| compound | symmetry | system | functional | remark | result |
|---|---|---|---|---|---|
| In3As2Sb | P-3m1 | neutral Sb-on-As antisite, 24-atom cell | HSE06 hybrid DFT | - | electronic DOS in a window of about ±0.4 eV centered on the Fermi energy 0.419 states/eV per atom |
| Sn14SiC | I-42m | - | vdW-DF-C09 | - | electronic DOS in a window of about ±0.4 eV centered on the Fermi energy 0.191 states/eV per atom |
| TiV2Cr | P4/mmm | - | SOGGA11 | - | electronic DOS in a window of about ±0.4 eV centered on the Fermi energy 1.439 states/eV per atom |
| LaIrZn | P31m | - | DFT (PBEsol) | - | electronic DOS in a window of about ±0.4 eV centered on the Fermi energy 0.502 states/eV per atom |
| Hf2Cr3Si | P63/mmc | substitutional Y impurity at the Hf site (Y_Hf), Y doping level: 8.33% | SCAN+rVV10 | - | electronic DOS in a window of about ±0.4 eV centered on the Fermi energy 0.897 states/eV per atom |
| Co3Si | P63/mmc | substitutional Rh impurity at the Co site (Rh_Co), 1-in-18 replacement | DFT (PBEsol) | - | electronic DOS in a window of about ±0.4 eV centered on the Fermi energy 1.334 states/eV per atom |
| Ba2Bi | I4/mmm | substitutional Sn impurity at the Bi site (Sn_Bi), Sn doping level: 25% | r2SCAN meta-GGA | - | electronic DOS in a window of about ±0.4 eV centered on the Fermi energy 0.401 states/eV per atom |
| TiTaC | R3m | substitutional Mo impurity at the Ta site (Mo_Ta) (site 1 of 2), 1-in-8 replacement | r2SCAN meta-GGA | - | electronic DOS in a window of about ±0.4 eV centered on the Fermi energy 0.633 states/eV per atom |
| Sr2Pd3CuZn4 | P-4m2 | substitutional Au impurity at the Zn site (Au_Zn) (site 3 of 3), Au doping level: 25% | BEEF-vdW | - | electronic DOS in a window of about ±0.4 eV centered on the Fermi energy 0.354 states/eV per atom |
| Mg4Pd5Sn6 | Cm | substitutional Pb impurity at the Mg site (Pb_Mg) (site 3 of 4), 1-in-12 replacement | SOGGA11 | - | electronic DOS in a window of about ±0.4 eV centered on the Fermi energy 0.388 states/eV per atom |
| Zn3Al2Sn3N8 | Pm | - | r²SCAN+SOC | - | electronic DOS in a window of about ±0.4 eV centered on the Fermi energy 0.101 states/eV per atom |
| Hf3Zr2N5 | Cm | neutral Zr vacancy (site 1 of 2), 30-atom cell | TM | - | electronic DOS in a window of about ±0.4 eV centered on the Fermi energy 0.315 states/eV per atom |
| Sr3In11 | C2/m | substitutional Pb impurity at the In site (Pb_In) (10-fold site), 1-in-22 replacement | r2SCAN meta-GGA | - | electronic DOS in a window of about ±0.4 eV centered on the Fermi energy 0.364 states/eV per atom |
| Sc12In3Sn | P4/mmm | substitutional Ga impurity at the In site (Ga_In) (site 1 of 2), 1-in-6 replacement | DFT (PBEsol) | doubtful: the average over energy may be far from the value at the Fermi level itself, and can even change the other way | electronic DOS in a window of about ±0.4 eV centered on the Fermi energy 1.448 states/eV per atom |
| MgNi4P2 | P42/mnm | substitutional Cd impurity at the Mg site (Cd_Mg), 1-in-4 replacement | r2SCAN meta-GGA | - | electronic DOS in a window of about ±0.4 eV centered on the Fermi energy 0.518 states/eV per atom |
| AlB2-type YSi2 | - | substitutional Ir impurity at the Si site (Ir_Si), 1-in-24 replacement | DFT (PBEsol) | - | electronic DOS in a window of about ±0.4 eV centered on the Fermi energy 0.449 states/eV per atom |
| Hf3Zr4CN6 | P1 | substitutional B impurity at the N site (B_N) (site 1 of 6), 1-in-12 replacement | HISS | - | electronic DOS in a window of about ±0.4 eV centered on the Fermi energy 0.226 states/eV per atom |
| TaNbRu4Rh2 | P4/mmm | substitutional W impurity at the Nb site (W_Nb), 1-in-4 replacement | r²SCAN+rVV10 | - | electronic DOS in a window of about ±0.4 eV centered on the Fermi energy 0.877 states/eV per atom |
| BaSrGe3 | C2/c | substitutional Al impurity at the Ge site (Al_Ge) (site 2 of 3), 1-in-18 replacement | DFT (PBEsol) | - | electronic DOS in a window of about ±0.4 eV centered on the Fermi energy 0.457 states/eV per atom |
| PdNi2Si4 | R-3m | substitutional Ga impurity at the Si site (Ga_Si) (9-fold site), 1-in-16 replacement | rMS-RPBEl | - | electronic DOS in a window of about ±0.4 eV centered on the Fermi energy 0.274 states/eV per atom |
| KOsOCl4 | - | substitutional Ca impurity at the K site (Ca_K) in a sheet, 1-in-4 replacement | DFT (PBEsol) | - | electronic DOS in a window of about ±0.4 eV centered on the Fermi energy 0.552 states/eV per atom; spin polarization near the Fermi level -14.96 %; max. atomic spin moment ms 0.174 μ_B |
| NiCu6Zn | P4/mmm | neutral Ni-on-Zn antisite, 32-atom cell | BLYP | - | electronic DOS in a window of about ±0.4 eV centered on the Fermi energy 0.357 states/eV per atom |
| SnSi5 | Cmc21 | - | OFR2 | - | electronic DOS in a window of about ±0.4 eV centered on the Fermi energy 0.057 states/eV per atom |
| Nb2W2S5Te3 | P3m1 | substitutional Bi impurity at the Nb site (Bi_Nb) (site 2 of 2), 1-in-6 replacement | HSE06+D3(BJ) | - | electronic DOS in a window of about ±0.4 eV centered on the Fermi energy 0.351 states/eV per atom |